Simulation summary

Formula	Symmetry	System	Theory	Remark	Calculated band gap [eV]
K2CdHgCl6	P4/mmm	at 1.5 GPa	WC	-	0.00
CdZnS2	P-4m2, No. 115	at 4.5 GPa	r²SCAN	-	2.10
Ba3O2S	I4/mmm, No. 139	-	RPBE+D3	-	1.93
Ga2PSb	P-4m2, No. 115	-	PBE+D3	doubtful: the gap is so narrow that the bands may be crossed or inverted	0.11